Calculated properties

With rev-vdW-DF2, we obtain for the reaction Co(EtCp)2(g) + H2(g) + 2 SiH4(g) → CoSi2(s) + 7 C2H4(g) (remark: this method missed its lab check, putting depositions too far uphill) an electronic contribution to the reaction energy of 0.15 eV, a reaction free energy at 200 °C with each gas at 1 bar of -2.01 eV, a reaction free energy at 300 °C with each gas at 1 bar of -2.54 eV and a reaction free energy at 400 °C with each gas at 1 bar of -3.06 eV.

With optB88-vdW//rev-vdW-DF2, we obtain for the reaction Ru(acac)3(g) + 2 Al(CH3)3(g) → RuAl(s) + Al(acac)(CH3)2(g) + 5/2 CHCCCH(g) + 4 CO(g) + 21/2 H2(g) (acac: acetylacetonate) (remark: this method missed its lab check, putting depositions too far uphill) an electronic contribution to the reaction energy of 15.25 eV, a reaction free energy at 200 °C with each gas at 1 bar of 3.22 eV, a reaction free energy at 300 °C with each gas at 1 bar of 1.22 eV and a reaction free energy at 400 °C with each gas at 1 bar of -0.80 eV.

Calculations on Al(C₂H₅)₃(g) + 12 Ti(CH₃)Cl₃(g) = Ti₃Al(s) + 9 TiCl₄(g) + 9 C₂H₂(g) + (33/2) H₂(g) with optB88-vdW//rev-vdW-DF2 (remark: this method missed its lab check, putting depositions too far uphill) yield an electronic contribution to the reaction energy of 27.03 eV, a reaction free energy at 200 °C with each gas at 1 bar of 12.03 eV, a reaction free energy at 300 °C with each gas at 1 bar of 9.58 eV and a reaction free energy at 400 °C with each gas at 1 bar of 7.10 eV.

With r2SCAN+rVV10//rev-vdW-DF2, we obtain for the reaction Ni(CH2CHCH2)2(g) + 3 Al(CH3)3(g) + 5/2 H2(g) → NiAl(s) + 2 Al(CH2CHCH2)(CH3)2(g) + 5 CH4(g) (remark: this method missed its lab check, putting depositions too far uphill) an electronic contribution to the reaction energy of -5.86 eV, a reaction free energy at 200 °C with each gas at 1 bar of -5.24 eV, a reaction free energy at 300 °C with each gas at 1 bar of -5.21 eV and a reaction free energy at 400 °C with each gas at 1 bar of -5.16 eV.